Simulation summary

Within DFT-r2SCAN, a neutral Ga self-interstitial in Ag1 Ga1 Hg2 Se4 (I-42m) (32-atom cell) is found to have a largest shift of a host atom of 1.304 Å.

Within DFT (LDA), a Ge-on-Si substitution (5-fold site) in Ir1 Si3 Y1 (I4mm) (1 in 15) is found to have a density of states within about 0.4 eV of the Fermi level of 0.297 states/eV per atom.